Calculations on the O interstitial near the amorphous Al$_{2}$O$_{3}$/bixbyite In$_{2}$O$_{3}$(001) interface (2.7 Å into the amorphous Al2O3 from interface 2, bonded to 1 Al + 1 In + 1 O at charge +2, bonded to 3 Al at charge -2) with HSE06 (remark: one site in one model; not converged with the cell's size; its depth differs with its charge; this method missed its lab check) yield an effective correlation energy U (charge +1) of -0.58 eV.
With r²SCAN, we obtain for a Ge vacancy near the interface of HfO$_{2}$/SiO$_{2}$ on Si$_{0.75}$Ge$_{0.25}$(001) pseudomorphically strained to Si (7.3 Å deep in Si$_{0.75}$Ge$_{0.25}$, measured from interface 4 (lower (001) face of Si$_{0.75}$Ge$_{0.25}$ against SiO$_{2}$), 1 Ge + 3 Si neighbours) (remark: one site in one model; the defect moves or rebonds away from this site; not converged with the cell's size; the same calculation in HSE06 missed its lab check) an effective correlation energy U (charge -1) of 0.25 eV.